Computed values

PBEsol run on F1 Mg2 Sc1 Se3 (space group P-6m2, hexagonal), +3% biaxial strain in the (0001) plane finished: low-frequency dielectric constant = 31
PBEsol run on Mo1 N2 Zr1 (space group P-6m2, hexagonal), +2% biaxial strain in the (10-10) plane finished: atomic volume = 11 Å3/atom
PBE run on CrB-type yttrium monosilicide, +1.2% biaxial strain in the (100) plane finished: density of states within about 0.2 eV of the Fermi energy = 0.558 states/eV per atom, Fermi-surface average of vF = 4.201 10⁵ m/s, total energy per atom referenced to zero strain = 3.452 meV/atom, ⟨σ∥⟩ (tension positive) = 2.064 GPa
PET-OMAD-S+D3(BJ) (machine-learned potential) run on CuPt-ordered In2PAs (space group R3m, rhombohedral) finished: formation energy from the elements = -0.1 eV per atom
SevenNet-l3i5 (machine-learned potential) run on Al1 Ba1 La1 O4 (space group I4mm, tetragonal) (remark: doubtful: it relaxed to a cell whose proportions differ from the given one's by over 8%) finished: softest optical mode frequency at q = 0 (negative if unstable) = 98.09 cm⁻¹
PBEsol run on TiSi (space group Cmmm), +0.8% uniaxial strain along [001] finished: length of lattice vector a = 3.604 Å, cell parameter along the b axis = 4.114 Å, lattice parameter c = 3.815 Å, ρ = 4.460 g cm⁻³, average distance from each atom to its closest neighbor = 2.624 Å, shortest Si–X distance (X in the first shell) = 2.624 Å [expt.: unstrained TiSi (orthorhombic, Pnma): density 4.34 g/cm³ (printed as specific gravity)]
PBE run on Ag1 Na1 O4 Sc2 (space group C2/m, monoclinic) finished: CBM effective mass = 0.48 m_0
PET-MAD-S 1.6 (machine-learned potential) run on As1 Lu4 P1 Se3 (space group P-6m2, hexagonal) finished: shear modulus (VRH average) = 20.13 GPa, modulus of elasticity (Hill average) = 54.96 GPa, second-order elastic constant C11 = 112.2 GPa, second-order elastic constant C12 = 76.73 GPa, second-order elastic constant C13 = 24.88 GPa, second-order elastic constant C33 = 136.7 GPa
PBEsol run on Cu2 Ni2 Rh1 (space group I4/mmm, tetragonal), on the lattice of CoNi2Cu2 finished: net magnetic moment μ = 0.2 Bohr magnetons per atom
PBE run on Eu1 Hf1 O6 Sn1 Sr1 (space group F-43m, cubic) finished: largest single-site spin moment (m_max) = 6.683 μB
GFN1-xTB (tight binding) run on InGaN2 (space group P-4m2), +4.5% uniaxial strain along [001], other dimensions held (remark: without LO-TO splitting) finished: highest phonon wavenumber at q = 0 (without LO–TO splitting) = 418 cm⁻¹
LDA run on Al1 N6 Y5 (space group P-6m2, hexagonal) finished: atomic volume = 16 Å3/atom
PBEsol run on C1 Hf1 Si1 W1 (space group Pmmm, orthorhombic) (remark: doubtful) finished: Fermi-surface average of vF = 5.031 10⁵ m/s
PET-OMat-S (machine-learned potential) run on FeSi (iron monosilicide) (space group Fm-3m, cubic) (remark: not the ground state) finished: relative energy vs. the P213 polymorph = 771.1 meV/atom
PBEsol run on Li1 Pt7 (space group Fm-3m, cubic) finished: Poisson's ratio νH in the Hill approximation = 0.335, polycrystalline longitudinal elastic wave velocity vl = 4.418 km/s, vt (polycrystal) = 2.199 km/s, Debye temperature from elastic constants = 301.1 K
PBE run on Cd1 Mg1 Te2 (space group R3m, rhombohedral) finished: hole effective mass (harmonic mean over directions) = 0.274 m_0